Calculated properties

1. elementary step MoHF4* + * → MoF4* + H* on Mo(110): optB88-vdW//rev-vdW-DF2 (remark: the same calculation in rev-vdW-DF2 missed its lab check) transition-state energy relative to the adsorbed reactant 0.03 eV
2. elementary step CH2CH2CHC* + * → CHCH2CHC* + H* on Ir(211): rev-vdW-DF2 (remark: this method missed its lab check) transition-state energy relative to the adsorbed reactant 0.36 eV
3. the reaction cyclo[CCHCHCHCH]* → CHCHCHCHC* on Si-terminated C54-TiSi2(111): optB88-vdW//rev-vdW-DF2 (remark: the same calculation in rev-vdW-DF2 missed its lab check; the surface itself rearranges) transition-state energy relative to the adsorbed reactant 1.45 eV
4. the reaction NH3* → NH2* + H* on Si-terminated ZrSi2(021) (axes c < a < b): optB88-vdW//rev-vdW-DF2 (remark: the same calculation in rev-vdW-DF2 missed its lab check) transition-state energy relative to the adsorbed reactant 0.92 eV, transition-state energy relative to the gas-phase reactant -0.04 eV
5. bond scission HCOOH(a) → COOH(a) + H(a) on Ru(0001) with an ethylbenzene adlayer of 1.3 molecules/nm², 1.59 nm² cell, PhEt: ethylbenzene: RPBE//rev-vdW-DF2 transition-state energy relative to the adsorbed reactant 0.87 eV, Ea of the reverse step, with the products adsorbed apart as the reference 1.67 eV
6. dissociation of adsorbed SiH2I into adsorbed SiH2 and an adsorbed I atom on Si-terminated MnP-type RhSi(011) (axes b < a < c): optB88-vdW//rev-vdW-DF2 (remark: the same calculation in rev-vdW-DF2 missed its lab check) transition-state energy relative to the adsorbed reactant 0.06 eV
7. the reaction NH2NH* → NHNH* + H* on Rh(111): optB88-vdW//rev-vdW-DF2 (remark: the same calculation in rev-vdW-DF2 missed its lab check) transition-state energy relative to the adsorbed reactant 1.10 eV
8. dissociation of adsorbed NH into adsorbed H and N on Si-terminated tetragonal MoSi2(112): optB88-vdW//rev-vdW-DF2 (remark: the same calculation in rev-vdW-DF2 missed its lab check) transition-state energy relative to the adsorbed reactant 1.31 eV
9. the reaction CH3NH* → CH2NH* + H* on Al/Rh-terminated RhAl(110): optB88-vdW//rev-vdW-DF2 (remark: the same calculation in rev-vdW-DF2 missed its lab check) transition-state energy relative to the adsorbed reactant 0.88 eV
10. the reaction CHCCHCHCCH* → CHCCHCHC* + CH* on W(110): rev-vdW-DF2 (remark: this method missed its lab check) transition-state energy relative to the adsorbed reactant 1.00 eV, transition-state energy relative to the gas-phase reactant -7.62 eV
11. scission of SiF3I* into SiF2I* and F* on the (011) face of PtSi terminated by Si (axes b < a < c): rev-vdW-DF2 (remark: this method missed its lab check; further bonds break past the saddle) transition-state energy relative to the adsorbed reactant 0.78 eV, transition-state energy relative to the gas-phase reactant 0.44 eV
12. splitting of surface-bound CH3NCH2 into surface-bound CH3NCH and one hydrogen adatom on the nickel/silicon-terminated (010) face of NiSi (b the shortest axis, c the longest): optB88-vdW//rev-vdW-DF2 (remark: the same calculation in rev-vdW-DF2 missed its lab check) transition-state energy relative to the adsorbed reactant 0.97 eV, transition-state energy relative to the gas-phase reactant -1.45 eV
13. *AlCl → *Al + *Cl on the mixed Al/Sc-terminated Al3Sc(111) surface: RPBE//rev-vdW-DF2 transition-state energy relative to the adsorbed reactant 0.49 eV, transition-state energy relative to the gas-phase reactant -1.31 eV
14. the reaction Ti(NH3)Br2* → Ti(NH3)Br* + Br* on N/Ti-terminated TiN(100): rev-vdW-DF2 (remark: this method missed its lab check; the top lies below the separated reactants or products) transition-state energy relative to the adsorbed reactant 0.87 eV
15. surface reaction CH3C(CH2)NC(CH3)NC(CH2)CH3* → CH3C(CH2)NC(CH3)NC(CH2)CH2* + H* on the Ni-terminated δ-Ni2Si(100) surface (axes b < a < c): RPBE//rev-vdW-DF2 transition-state energy relative to the adsorbed reactant 0.95 eV
16. the reaction CoH(PF3)3* → CoH(PF3)2* + PF3* on Co/Si-terminated CoSi(100): RPBE//rev-vdW-DF2 transition-state energy relative to the adsorbed reactant 0.35 eV
17. AlH2F* dissociation to AlHF* + H* on the (110) face of the γ phase of TiAl, Al-terminated: RPBE//rev-vdW-DF2 (remark: a bond is so stretched that an adsorbate may be little more than its pieces) transition-state energy relative to the adsorbed reactant 0.16 eV
18. CH2C(O)CHN(CH2)CH2O(a) → CH2NCHC(CH2)O(a) + HCHO(a) on the copper (111) surface: optB88-vdW//rev-vdW-DF2 (remark: the same calculation in rev-vdW-DF2 missed its lab check) transition-state energy relative to the adsorbed reactant 0.88 eV
19. reaction CH4* → CH3* + H* on Al-terminated RuAl(100) precovered with 5.6 CH3 per nm², 1.07 nm² of surface per periodic cell: r2SCAN+rVV10//rev-vdW-DF2 (remark: the same calculation in rev-vdW-DF2 missed its lab check on clean surfaces' barriers) transition-state energy relative to the adsorbed reactant 1.48 eV, transition-state energy relative to the gas-phase reactant 1.31 eV, transition-state destabilization relative to the clean surface, both energies referenced to the gas (positive = less stable) -0.10 eV
20. the reaction C2H5* → CH3* + CH2* on Al/Co-terminated CoAl(110): rev-vdW-DF2 (remark: this method missed its lab check) transition-state energy relative to the adsorbed reactant 1.11 eV
21. splitting of chemisorbed AlH3Cl into adsorbed AlH3 and a chlorine adatom on Al-terminated θ-CuAl2(001): rev-vdW-DF2 (remark: this method missed its lab check) transition-state energy relative to the adsorbed reactant 0.38 eV
22. *Co(C2H4) → *Co + *C2H4 on Co(0001): r2SCAN+rVV10//rev-vdW-DF2 (remark: the same calculation in rev-vdW-DF2 missed its lab check; the saddle has no imaginary mode on a rigid slab) transition-state energy relative to the adsorbed reactant 0.30 eV
23. the reaction MoO2Cl* → MoO2* + Cl* on Mo/N-terminated β-Mo2N(001): RPBE//rev-vdW-DF2 transition-state energy relative to the adsorbed reactant 0.50 eV
24. reaction Ir(EtCp)(cod)* → Ir(cyclo[CH2CH2CHCHCH2CHCHCH])(EtCp)* + H* on Al/Ir-terminated IrAl(110), cod: 1,5-cyclooctadiene: optB88-vdW//rev-vdW-DF2 (remark: the same calculation in rev-vdW-DF2 missed its lab check) transition-state energy relative to the adsorbed reactant 0.60 eV, transition-state energy relative to the gas-phase reactant -0.54 eV